First-principles data

Formula  Case  Functional  Remark  Common logarithm of the reaction probability per surface collision from the gas phase at 300 °C, layer blocking not included
CH3CH(CH3)OH(a) → CH3CH(CH2)OH(a) + H(a) on the Ru(0001) surface with a preadsorbed oxygen density of 9.8 atoms/nm²  in-plane cell area 1.02 nm²  harmonic transition-state theory on optB88-vdW//rev-vdW-DF2  the same calculation in rev-vdW-DF2 missed its lab check on clean surfaces' barriers; the barrier may be too high, as the path starts above the reactants' lowest state; any barrier to entering the layer is left out; may be too fast, as any rise to the separated fragments isn't counted  -2.4
loss of one H atom from adsorbed BH3 to the Mo(321) surface, leaving BH2* and H*, at a (CH3)3CN precoverage of 3.0 per nm²  in-plane cell area 1.67 nm²  harmonic transition-state theory on r2SCAN+rVV10//rev-vdW-DF2  the same calculation in rev-vdW-DF2 missed its lab check on clean surfaces' barriers; the layer has a lower arrangement that the search missed; counts from the reactant's rearranged layer; the search may have missed a lower arrangement of the layer; any barrier to entering the layer is left out  0.0
loss of one H atom from adsorbed Ir(CH2CHCH2)3 to the Ir(111) surface, leaving Ir(CH2CHCH2)2(CH2CCH2)* and H*, at a CO precoverage of 5.6 per nm²  in-plane cell area 1.61 nm²  harmonic transition-state theory on rev-vdW-DF2  this method missed its lab check on clean surfaces' barriers; the barrier may be too low, as DFT didn't follow the whole path; any barrier to entering the layer is left out; may be too fast, as any rise to the separated fragments isn't counted  0.0